Compound & Space group & System & Theory & Remark & Result \\
\hline
Ti2TaMo3 & Cmmm & +2% uniaxial strain along [100] & PBEsol & - & lowest optical phonon at the zone centre (negative if imaginary) 122.1 cm⁻¹ \\
ordered Ge$_{1.5}$Sn$_{0.5}$O$_3$ & R$\bar{3}$, No. 148 & - & PBEsol & - & lowest optical phonon at the zone centre (negative if imaginary) 44.74 cm⁻¹ \\
Ba$_2$RuTlO$_6$ & Fm$\bar{3}$m, No. 225 & - & PBEsol & not the ground state & lowest optical phonon at the zone centre (negative if imaginary) -141.0 cm⁻¹ \\
LaMo$_2$Si$_2$N & I4/mmm, No. 139 & - & HISS & - & lowest optical phonon at the zone centre (negative if imaginary) 90.53 cm⁻¹ \\
SrPtZnAl$_2$ & I4mm, No. 107 & - & PBEsol & - & lowest optical phonon at the zone centre (negative if imaginary) 91.68 cm⁻¹ \\
LaHS$_2$ & P2$_1$/m, No. 11 & - & r2SCAN & - & lowest optical phonon at the zone centre (negative if imaginary) 71.04 cm⁻¹ \\
Hf2SnSb3 & P-4m2 & +0.75% biaxial strain in the (100) plane & r2SCAN & - & lowest optical phonon at the zone centre (negative if imaginary) 56.03 cm⁻¹ \\
Ti$_3$Fe$_2$Zn & P4/mmm, No. 123 & - & HSEsol & - & lowest optical phonon at the zone centre (negative if imaginary) 119.2 cm⁻¹ \\
La$_2$CoGa & R3m, No. 160 & - & r2SCAN & - & lowest optical phonon at the zone centre (negative if imaginary) 95.82 cm⁻¹ \\
SrLa2SnO6 & R3 & - & r2SCAN & - & lowest optical phonon at the zone centre (negative if imaginary) 106.3 cm⁻¹ \\
Be4Se3O & P-43m & -2% uniaxial strain along [110] & PBEsol & - & lowest optical phonon at the zone centre (negative if imaginary) 141.3 cm⁻¹; mean electronic relative permittivity 6.229; long-wavelength refractive index (mean over directions) 2.496 \\
AlTe & Fm$\bar{3}$m, No. 225 & +1.5% strain applied along the [001] axis & LDA & - & lowest optical phonon at the zone centre (negative if imaginary) 115.1 cm⁻¹ \\
MgScRh & I4mm & - & PBEsol & - & lowest optical phonon at the zone centre (negative if imaginary) 176.4 cm⁻¹ \\
LiFeCl$_4$ & I$\bar{4}$, No. 82 & - & HISS & doubtful: it relaxed to a cell whose proportions differ from the given one's by over 8% & lowest optical phonon at the zone centre (negative if imaginary) 45.19 cm⁻¹ \\
K$_2$NaIrH$_6$ & Fm$\bar{3}$m, No. 225 & (110) plane strained biaxially by -1.6% & r2SCAN & - & lowest optical phonon at the zone centre (negative if imaginary) 129.7 cm⁻¹; mean electronic relative permittivity 3.239; long-wavelength refractive index (mean over directions) 1.800 \\
MgLi$_2$SiTe$_4$ & I$\bar{4}$2m, No. 121 & -2% strain applied along the [100] axis & PBEsol & - & lowest optical phonon at the zone centre (negative if imaginary) 40.90 cm⁻¹; mean electronic relative permittivity 6.501; long-wavelength refractive index (mean over directions) 2.550 \\